Simulation summary

When N on O's site next to Sc on Hf's site in HfZrO4 (Pc) (polar orthorhombic phase, Hf and Zr in alternate (001) planes, charge +3, spin 1/2, on the O site with 2 Hf and 1 Zr at a mean 2.11 Å, about C1 symmetry, nucleus: Sc with 6 O at 1.96 to 2.25 Å and 1 N at 2.29 Å, part of the defect, 2.29 Å from the atom with the most spin) is calculated with PBEsol on HSE06 geometries (remark: transition-metal guests' couplings missed their lab check), the ⁴⁵Sc isotropic hfc constant is -10.9 MHz and the anisotropic hyperfine constant b of ⁴⁵Sc (A∥ = a + 2b) is 3.35 MHz.
When a Li–Sc defect pair (Li_Mg–Sc_Mg) in magnesium oxide (MgO) (charge +1, spin 1/2, about Cs symmetry, nucleus: Sc with 6 O at 2.06 to 2.13 Å, part of the defect, 3.6 Å from the atom with the most spin) is calculated with r2SCAN on HSE06 geometries (remark: transition-metal guests' couplings missed their lab check; HSE06, which gave the structure, may spread the hole too far), the ⁴⁵Sc isotropic hfc constant is -1.15 MHz and the anisotropic hyperfine constant b of ⁴⁵Sc (A∥ = a + 2b) is 0.19 MHz.